Task: estimate the HSE result for the (110) surface of Sc4Rh3Cu in P4/mmm (6.7 Å film) (remark: doubtful).
Answer: D(E) averaged from about 0.2 eV below to about 0.2 eV above E_F 0.433 states/eV per atom

Task: estimate the r2SCAN+rVV10 result for trigonal ordered CrS1.5Se0.5 in P3m1.
Answer: cell parameter a 3.076 Å and unit cell dimension c 12.48 Å

Task: estimate the HSE03 result for the (100) monoclinic NbW4 surface in C2/m (19.4 Å slab).
Answer: D(E) averaged from about 0.2 eV below to about 0.2 eV above E_F 0.412 states/eV per atom

Q: What does GGA-PBEsol give for a neutral vacancy on the Y sublattice (16-fold site) in triclinic InNi2Sn4Y4 in P-1 (33-atom simulation cell, with respect to the elemental phases)?
A: The ΔE_f is 3.25 eV.

Task: estimate the r²SCAN result for Hf3ZrO in Pm-3m.
Answer: volume 18.2 Å^3/atom

Task: estimate the HISS result for the (100) surface of MgZn2Te3 in I-4m2 (6.5 Å film).
Answer: E_vac − E_CBM 3.33 eV

Task: estimate the r²SCAN result for a Fe atom occupying a Cr lattice site in trigonal C6CrNb2Ta3 in P3m1 (1-in-4 replacement).
Answer: cell parameter a 3.150 Å, unit cell dimension c 15.15 Å, average of the 6 shortest interatomic distances from the doping site 2.162 Å and lattice volume change on a per-atom basis -0.090 %

Task: estimate the HISS result for monoclinic CdPb2SeTe2 in C2/m (remark: doubtful).
Answer: electron effective mass m* 0.21 m_e

Task: estimate the MACE-MPA-0 (machine-learned potential) result for Mg2ZnHgSe4 in Cm.
Answer: heat of formation -0.85 eV per atom

Task: estimate the r²SCAN result for La3GaO in P4/mmm.
Answer: heat of formation -1.43 eV per atom

Task: estimate the GGA-PBEsol result for orthorhombic Nb2Ta2W5 in Immm.
Answer: volume 16.4 Å^3/atom

Q: What does r²SCAN give for a film with its surfaces parallel to the (100) planes of FeNiPt (approximately 8 Å thick, indexed in the ordered unit cell, with Mn on the outermost Fe sites)?
A: The electron work function is 4.87 eV.

Task: estimate the BLYP result for a neutral S-on-Pd antisite in Pd3Ag2S in P4132 (24-atom cell).
Answer: D(E) averaged from about 0.4 eV below to about 0.4 eV above E_F 0.331 states/eV per atom

Task: estimate the MACE-MPA-0 (machine-learned potential) result for rhombohedral GaIn3PSb3 in R3m.
Answer: stiffness matrix element C44 17.00 GPa, VRH Poisson's ratio 0.311, hardness (Vickers, empirical estimate) 3.038 GPa, polycrystalline longitudinal sound velocity 3.734 km s⁻¹, polycrystalline shear wave velocity 1.955 km s⁻¹ and Debye temperature (elastic) 205.2 K

Q: What does r²SCAN give for a neutral vacancy on the Al sublattice in orthorhombic Al2As3In2N in Amm2 (32 atoms per supercell)?
A: The D(E) averaged from about 0.4 eV below to about 0.4 eV above E_F is 0.285 states/eV per atom.

Task: estimate the PET-OMat-S (machine-learned potential) result for orthorhombic CuScSeSrTe2 in Cmcm.
Answer: volume 26.1 Å^3/atom

Q: What does GGA-PBEsol give for a film with its surfaces parallel to the (110) planes of Cu2Nb (thickness ≈ 10 Å, indexed as {100} in the underlying cubic cell)?
A: The D(E) averaged from about 0.2 eV below to about 0.2 eV above E_F is 0.735 states/eV per atom.

Task: estimate the GGA-PBEsol result for a free-standing 2D crystal of SbSe2.
Answer: calculated HOMO-LUMO energy gap ΔE_HL 0.000 eV

Q: What does GGA-PBEsol give for a Ba atom occupying a Ca lattice site in rhombohedral CaNi2O8P2 in R-3 (1-in-4 replacement)?
A: The ΔE_sub is -0.84 eV.

Q: What does GGA-PBEsol give for a Ga atom occupying a Co lattice site in inverse Heusler CoFe2Ge (1-in-8 replacement)?
A: The ΔE_sub is 1.43 eV.

Task: estimate the rev-vdW-DF2 result for a free-standing 2D crystal of trigonal Se6Sn2V in P-31m (1 layer thick).
Answer: calculated energy gap 0.00 eV

Task: estimate the PET-OMat-S+D3(BJ) (machine-learned potential) result for the (100) tetragonal Ag2KPSe4 surface in I-42m (6.8 Å slab).
Answer: surface formation energy 0.31 J/m²

Q: What does r2SCAN+SOC give for a Ga atom occupying an Au lattice site in trigonal Au2In2Sn in P-3m1 (1-in-12 replacement)?
A: The D(E) averaged from about 0.4 eV below to about 0.4 eV above E_F is 0.401 states/eV per atom.

Q: What does r²SCAN give for monoclinic AlAs2Ga5P4 in Cm (remark: doubtful)?
A: The electron effective mass m* is 0.34 m_e.